DFT results

Task: estimate the optB88-vdW//rev-vdW-DF2 result for (CH3)2NNH2* → CH3N(CH2)NH2* + H* on Rh(111) precovered with 1.3 hfac nm⁻² (1.57 nm² cell, hfac: hexafluoroacetylacetonate) (remark: the same calculation in rev-vdW-DF2 missed its lab check on clean surfaces' barriers; the clean surface's cell may differ in width).
Answer: coverage-induced shift of the transition-state energy from its clean-surface value, both relative to the gas phase -0.58 eV